| Crystal | Symmetry | System | Theory | Remark | Result |
|---|---|---|---|---|---|
| tetragonal polymorph of ZrO<sub>2</sub> (P42/nmc) with 12.5% of its cation sites taken by La and 12.5% by Nb | - | zero external stress, random alloy modelled by one Zr<sub>24</sub>La<sub>4</sub>Nb<sub>4</sub>O<sub>64</sub> SQS | DFT-HSE06 | not checked against measurements; the tetragonal cell is distorted, and is tetragonal only on average | theoretical band gap (counting any defect levels) 4.92 eV |
| amorphous Al<sub>2</sub>O<sub>3</sub> with a surface OH density of 7.2 nm⁻² | - | O atom (bonded to C, and to Al of the surface) of intact adsorbed tBuCOOH, surface coverage 0.90 nm⁻² | r2SCAN on r2SCAN+rVV10 geometries | one small patch, and a learned potential made the glass; the surface is metastable, as it has a lower form | Bader charge of O (ground state) -1.30 e; Bader charge of O (with the core hole, counting its charge) -0.75 e; adsorbate's gain of Bader electrons with the core hole (which overstates the charge transfer) 0.11 |
| the aqueous equilibrium [Zn(C3H4N2)(H2O)5]²⁺ ⇌ [Zn(C3H4N2)(OH)(H2O)3]⁺ + H2O + H⁺ | - | ligand, in any protonation state: imidazole | PBE0-D3(BJ)/SMD//B3LYP-D4 with 12 explicit outer waters | the same calculation in ωB97M-V/SMD missed its lab check; the method's mean absolute error on like measurements is 2.2 log units | pKa at 25 °C 4.1 |
| a rearranged form of amorphous Si3N4 with NH2 and NH, after adsorbing 5.2 HF per nm² | - | 1.16 nm² cell | r2SCAN+rVV10 | a rebuilt layer, which a real surface needn't reach; one patch of a glass that a learned potential made | highest occupied level of the slab's upper half (relative to vacuum) -5.62 eV; lowest unoccupied level of the slab's upper half (relative to vacuum) -0.95 eV |
| gas-phase reaction [Cu(iPr-fmd)]2 → 2 Cu(iPr-fmd) | - | iPr-fmd: N,N'-diisopropylformamidinato | a collision-limit estimate on ωB97M(2)//PBE0-D3(BJ) | not checked against measurements; the functionals disagree widely | log10 of an upper bound on the high-pressure rate constant in s⁻¹ (200 °C) -33.3; log10 of an upper bound on the high-pressure rate constant in s⁻¹ (300 °C) -23.8; log10 of an upper bound on the high-pressure rate constant in s⁻¹ (400 °C) -17.2 |
| amorphous In<sub>2</sub>O<sub>3</sub> | - | O atom (neighbours In at 2.05 Å (which has 6 O), In at 2.11 Å (6 O), In at 2.20 Å (6 O), In at 2.23 Å (6 O)), melt-quench model no. 4, without defects, 1 eV smearing, energy calibration from the experimental ZnO peak position | LAK with a full core hole on r2SCAN geometries | such values missed their lab check; a learned potential made the glass | onset of the O K-edge absorption (where the cross-section reaches 0.25 Mb) 532.21 eV; centroid of the O K-edge absorption (over 528 to 548 eV) 538.26 eV; peak energy of the O K-edge absorption (1st of 3 peaks) 533.9 eV; peak energy of the O K-edge absorption (2nd of 3 peaks) 537.2 eV; peak energy of the O K-edge absorption (3rd of 3 peaks) 538.5 eV |
| WHF<sub>2</sub> + F⁻ channel of DEA to gaseous WHF<sub>3</sub> | - | - | r2SCAN-D4//ωB97X-D3(BJ) | not checked against measurements; a ground state's spin is unsure | thermochemical threshold energy at 0 K 2.38 eV |
| OH-terminated amorphous SiO<sub>2</sub> (4.1 OH nm⁻²) | - | B2H6 adsorbed, supercell area of 1.45 nm² | ωB97M-V//r2SCAN+rVV10 | not checked against measurements; one patch of a glass that a learned potential made; the slab has a lower form | molecular adsorption energy (negative if bound) -0.41 eV |
| bare NiSi(010), in the setting Pnma, whose b is the shortest axis | - | Ni atom (in C3NiO3; bonded to 3 C, and to Si and 2 Ni of the surface) of reacted Ni(CO)4 (split into C3NiO3 (on Ni and Si) and CO (on Ni)), coverage 0.89 per nm² | PBEsol ΔSCF on r2SCAN+rVV10 geometries | not checked against measurements; the thin slab distorts; the surface is metastable, as it has a lower form; other products may be lower; less sure for a transition metal in a compound | core-level Ni 2p3/2 binding-energy shift (relative to Ni bonded to 4 C in gaseous Ni(CO)4, after adding the adsorbate-free surface's work function) -2.90 eV |
| Ta<sub>4</sub>N<sub>5</sub> | #87 | Ag atom occupying a Ta lattice site, element-rich limits at μ<sub>i</sub> = μ<sub>i</sub>(pure element) or where a vacancy formation energy reaches zero, other compounds neglected | PBEsol on r2SCAN geometries | not checked against measurements | solution energy (Ta-rich, Ag from bulk Ag) 5.58 eV; solution energy (N-rich, Ag from bulk Ag) 2.75 eV |
| low-density amorphous structure of InGaZnO<sub>4</sub> at 5.53 grams per cubic centimetre | - | Zn atom (neighbours O at 1.94, 2.04 and 2.06 Å; nearest metal Ga at 2.76 Å; 1.94 Å from the defect) at an O vacancy (charge +1; the missing O was bonded to 1 Ga and 2 Zn; nearest metals Ga at 1.6 Å, Zn at 1.9 Å, Ga at 3.0 Å, Zn at 3.2 Å and Ga at 3.7 Å) | LAK on r2SCAN geometries | not checked against measurements; a learned potential made the glass; the isotropic part lacks core polarization; this form is never the stable one in HSE06 | isotropic ⁶⁷Zn hyperfine coupling 321 MHz; principal ⁶⁷Zn hyperfine value (smallest in size) 310 MHz; principal ⁶⁷Zn hyperfine value (middle in size) 311 MHz; principal ⁶⁷Zn hyperfine value (largest in size) 342 MHz |
| Pt–Cl bond in gas-phase PtCl | - | - | CCSD(T)//ωB97X-D3(BJ) | not checked against measurements; a ground state's spin is unsure | bond dissociation energy at 0 K 3.25 eV |